Computed values

crystal	symmetry	theory	incompressibility [GPa]
ScGa6AlN8	P-42m	PET-OMAD-S (machine-learned potential)	175